Computed values

- CuPt$_2$ in I4/mmm, no. 139: DFT (r2SCAN) in-plane ρλ product 5.328 10⁻¹⁶ Ω m², product of resistivity and electron mean free path along the c direction 7.774 10⁻¹⁶ Ω m²
- SnPt$_5$ in C2/m, no. 12: AM05 D(E) averaged from about 0.2 eV below to about 0.2 eV above E$_F$ 0.738 states/eV per atom
- Hg$_6$CdS$_7$ in R3m, no. 160: hybrid DFT (HSE06) calculated E$_g$^dir 0.540 eV, direction-averaged hole mass m$_h$ (harmonic mean) 0.157 m₀
- Sr2SiN2F2 in P-3m1: DFT (LDA) electron band mass 0.52 m₀
- Sn$_2$SiS$_2$Se$_4$ in P3m1, no. 156, at 1 GPa: r²SCAN+D3(BJ) wavenumber of the lowest-lying optical phonon at the Brillouin zone centre (negative if imaginary) 22.69 cm-1
- Ta$_2$BiInO$_8$ in P-1, no. 2: DFT (LDA) (remark: doubtful: it includes the strain energy of another functional's geometry) mixing enthalpy with respect to P-1 BiTaO$_4$ and P-1 InTaO$_4$ 0.444 meV atom⁻¹
- Ba2Au2SnSbGe4 in Amm2: PET-OMat-S (machine-learned potential) cell volume per atom 25.7 Å³/atom
- Na2NiO2 in R-3m, on the lattice of Ag2NiO2: DFT (r2SCAN) net magnetization 0.27 μB/atom